Calculated properties

tetragonal AcAgOSe in #129, +0.5% biaxial strain in the (110) plane by DFT (LDA) → atomic volume 20.0 Å^3/atom
orthorhombic W10CuAg in #71 by r2SCAN+SOC → atomic volume 15.8 Å^3/atom
tetragonal Cd3S2Te in #119 by BEEF-vdW → atomic volume 29.9 Å^3/atom
orthorhombic Bi2TiO5 in #36 by hybrid DFT (HSE06) → atomic volume 16.0 Å^3/atom